diamond-cubic Ge (Fd-3m), In on Ge's site next to N on Ge's site, at the measured lattice, charge -1, spin 1/2, about C3v symmetry, nucleus: Ge with 4 Ge at 2.45 to 2.48 Å, 4.21 Å from the atom with the most spin, mean of 6 alike; DD-PBE0 on HSE06 geometries (remark: the cell is far too small for this state; sensitive to the k-mesh; rough, as it's sensitive to the k-mesh; the isotropic part lacks core polarization); isotropic ⁷³Ge hyperfine constant -20.3 MHz; uniaxial part (A∥ − A_iso)/2 of the Ge-73 hyperfine tensor -0.52 MHz
zincblende SiGe, selenium-on-silicon substitution, an ordered alloy, charge +1, spin 1/2, about Td symmetry, nucleus: Ge with 4 Si at 2.40 Å, 3.78 Å from the atom with the most spin, mean of 12 alike; DD-PBE0 on HSE06 geometries (remark: the isotropic part lacks core polarization); isotropic ⁷³Ge hyperfine constant -6.94 MHz; uniaxial part (A∥ − A_iso)/2 of the Ge-73 hyperfine tensor -0.28 MHz
wurtzite AlN (P6_3mc), germanium-on-aluminum substitution complexed with a carbon-on-nitrogen substitution, charge +1, spin 1/2, about Cs symmetry, nucleus: Ge with 3 N at 1.88 to 1.89 Å and 1 C at 1.89 Å, part of the defect, 1.89 Å from the atom with the most spin; hybrid DFT (HSE06) (remark: the isotropic part lacks core polarization); isotropic ⁷³Ge hyperfine constant 16.4 MHz; uniaxial part (A∥ − A_iso)/2 of the Ge-73 hyperfine tensor 0.35 MHz
rutile GeO2 (P42/mnm), Mn on Ge's site, charge 0, spin 3/2, about D2h symmetry, nucleus: Ge with 6 O at 1.87 to 1.91 Å, 3.43 Å from the atom with the most spin, mean of 4 alike; hybrid DFT (HSE06) (remark: the isotropic part lacks core polarization); isotropic ⁷³Ge hyperfine constant -0.90 MHz; uniaxial part (A∥ − A_iso)/2 of the Ge-73 hyperfine tensor -0.09 MHz